Simulation summary

We ran PBEsol+SOC on antifluorite Na2Se and found that its m_h* (harmonic average over directions) is 0.694 m_e.